Computed values

compound & space group & system & theory & remark & result & experiment \\
\hline
Zn6S5Se & P3m1 & +0.75% biaxial strain in the (0001) plane & PBEsol & - & calculated smallest direct gap 1.551 eV & - \\
cristobalite-type boron orthophosphate & I-4 & - & r2SCAN & doubtful & hole mass (harmonic mean over directions) 3.649 m_e & - \\
Ni-Zn-Al compound NiZnAl$_{2}$ & P2$_{1}$/m & -2% biaxial strain in the (010) plane & PBE & - & volume 14.2 Å³ per atom & - \\
AlGaNSb & Pmm2 & - & PBE & - & formation energy -0.13 eV per atom & - \\
SnGe2SiO8 & Imm2 & at 12 GPa & vdW-DF-C09 & - & mean electron effective mass 0.28 electron masses & - \\
ordered TaS$_{0.5}$Se$_{1.5}$ & Pm & - & LDA & - & calculated band gap 0.00 eV & - \\
β-quartz GeO2 & P6222 & - & HSE06@PBE & - & calculated band gap 5.13 eV & GeO2 (rutile, P42/mnm): band gap = 4.68 eV \\
LuSnPBr & R3m & +0.75% uniaxial strain along [0001] & rVV10 & - & mean transverse strain -0.115 % & - \\
PbGeI$_{4}$ & C2/m & - & PBEsol & - & calculated smallest direct gap 1.369 eV & - \\
Mg$_{3}$BiH$_{3}$ (magnesium bismuth hydride) & Pm-3m & - & PET-MAD-S 1.6 (machine-learned potential) & - & volume 21.7 Å³ per atom & - \\
TiSi & Cmmm & +2% uniaxial strain along [100], other dimensions held & LDA & without LO-TO splitting & highest zone-center phonon frequency 359 cm⁻¹ & - \\
ordered W$_{0.5}$Mo$_{0.5}$PI & P$\bar{6}$m2 & - & rev-vdW-DF2 & - & lattice constant a 3.375 Å; lattice constant c 12.36 Å; density 8.110 g/cm³; mean distance to the nearest neighbour 2.626 Å & - \\